Relaxed structures from a DFT study of the gas-phase abstraction Ru(chd)(CO)3 + Br → Ru(cyclo[CH2CHCHCHCHCH])(CO)3 + HBr; chd: 1,3-cyclohexadiene

They can include metastable forms and fragments. Learned potentials proposed many of the starting structures.

The reactants' complex (1 Br, 9 C, 8 H, 3 O and 1 Ru atoms, doublet), relaxed in ωB97X-D3(BJ):
22
pbc="F F F"
Ru -1.403 -0.184 1.087
C -0.258 -0.142 -2.022
H -1.14 -0.24 -2.66
C -0.136 -1.005 -0.838
H -0.603 -1.993 -0.882
C 0.786 -0.717 0.15
H 1.077 -1.507 0.848
C 1.701 0.49 0.005
H 2.648 0.29 0.529
H 1.244 1.364 0.489
C 1.969 0.828 -1.469
H 2.746 0.161 -1.891
H 2.377 1.848 -1.54
C 0.734 0.708 -2.327
H 0.675 1.308 -3.241
C -0.428 0.271 2.688
O 0.108 0.554 3.652
C -1.649 -2.002 1.536
O -1.788 -3.102 1.816
C -3.149 0.293 1.705
O -4.157 0.609 2.128
Br -1.356 2.168 0.238

The reactants' complex (1 Br, 9 C, 8 H, 3 O and 1 Ru atoms, doublet), relaxed in ωB97X-V:
22
pbc="F F F"
Ru -1.319 -0.143 1.034
C -0.239 -0.37 -2.007
H -1.042 -0.646 -2.697
C -0.091 -1.134 -0.762
H -0.515 -2.143 -0.745
C 0.819 -0.756 0.215
H 1.119 -1.511 0.951
C 1.811 0.376 -0.011
H 2.813 -0.061 0.139
H 1.697 1.139 0.775
C 1.746 1.051 -1.404
H 2.691 0.886 -1.956
H 1.668 2.143 -1.276
C 0.616 0.622 -2.299
H 0.509 1.163 -3.247
C -0.425 0.225 2.702
O 0.088 0.455 3.692
C -1.756 -1.927 1.466
O -2.018 -3.006 1.739
C -3.076 0.486 1.525
O -4.084 0.889 1.866
Br -1.009 2.26 0.296
